First-principles data

Q: What does DFT (r2SCAN) give for a substitutional Y impurity at the Ni site in Ni2Al3 (#164) (remark: not checked against measurements)?
A: The solution energy of Y relative to bulk Y and bulk Ni is 3.39 eV.

Task: estimate the PBEsol on r2SCAN geometries result for an extra Bi atom in porous OSG (SiCOH) with CH3:Si = 2:3 (charge q = +2, E_F − E_VBM = E_g/2, mean of the per-cell minimum-energy sites) (remark: not checked against measurements; the glass is a bond-switching model).
Answer: solution energy with respect to elemental bulk Bi 5.18 eV and incorporation energy relative to an isolated Bi atom 2.28 eV

Q: What does RPBE on rescaled r2SCAN geometries give for interstitial S in Al (Fm-3m) (most stable site, S next to 4 Al, S taken from S2 gas) (remark: not checked against measurements)?
A: The solution energy without ZPE correction is 1.36 eV and the energy of dissolution (r2SCAN ZPVE included) is 1.40 eV.

Task: estimate the RPBE on rescaled r2SCAN geometries result for interstitial Br in tantalum mononitride (#187) (lowest-energy site, kick-out configuration with Br on the N site, Br coordinated by 6 N and 6 Ta, host N displaced from lattice sites, Br from HBr releasing H2) (remark: not checked against measurements; the small cell strains the interstitial, raising its energy).
Answer: solution energy without ZPE correction 12.04 eV and energy of dissolution (r2SCAN ZPVE included) 12.07 eV

Q: What does PBEsol on r2SCAN geometries give for a substitutional Ca impurity at the vanadium site in divanadium nitride (#162) (chemical-potential range limited by precipitation of the pure elements or by vacancies forming spontaneously, without other compounds as competing phases) (remark: not checked against measurements)?
A: The solution energy of Ca under V-rich conditions, relative to bulk Ca is 3.12 eV and the solution energy of Ca under N-rich conditions, relative to bulk Ca is 1.44 eV.

Task: estimate the HSE06 on r2SCAN geometries result for a single interstitial Ag atom in a-Al3O3N (charge q = +1, E_F − E_VBM = E_g/2, mean of the per-cell minimum-energy sites) (remark: not checked against measurements; a learned potential made the glass).
Answer: incorporation energy relative to an isolated Ag atom -0.84 eV

Task: estimate the PBEsol on rescaled r2SCAN geometries result for S trapped at a vacancy of N in TiAlN2 (I41/amd) (S next to 3 Al and 3 Ti and 2 N, including the vacancy's formation, S taken from S2 gas, removed N referred to the pure element) (remark: not checked against measurements).
Answer: solution energy without ZPE correction 2.94 eV and energy of dissolution (r2SCAN ZPVE included) 3.00 eV

Task: estimate the PBEsol on r2SCAN geometries result for a single interstitial Ni atom in a-La2Si2O7 (charge q = -1, E_F − E_VBM = E_g/2, mean of the per-cell minimum-energy sites) (remark: not checked against measurements; a learned potential made the glass).
Answer: solution energy with respect to elemental bulk Ni 3.52 eV and incorporation energy relative to an isolated Ni atom -1.94 eV

Task: estimate the RPBE on r2SCAN geometries result for a substitutional Au impurity at the C site in titanium silicocarbide (#194) (remark: not checked against measurements).
Answer: Au impurity formation energy, referenced to bulk Au and diamond 5.42 eV

Task: estimate the PBEsol on r2SCAN geometries result for a single interstitial Co atom in a-Y2O3 (charge q = +2, E_F − E_VBM = E_g/2, mean of the per-cell minimum-energy sites) (remark: not checked against measurements; a learned potential made the glass; the glass settled further in some cells).
Answer: solution energy with respect to elemental bulk Co 1.54 eV and incorporation energy relative to an isolated Co atom -4.28 eV

Task: estimate the RPBE on r2SCAN geometries result for interstitial Rh in TiTaN2 (I41/amd) (an ordered alloy) (remark: not checked against measurements).
Answer: Rh defect formation energy (reference: elemental bulk Rh) 7.35 eV

Task: estimate the DD-PBE0 on r2SCAN geometries result for a single interstitial Co atom in a-Al2SiO5 (charge q = +1, E_F − E_VBM = E_g/2, mean of the per-cell minimum-energy sites) (remark: not checked against measurements; a learned potential made the glass).
Answer: incorporation energy relative to an isolated Co atom -2.71 eV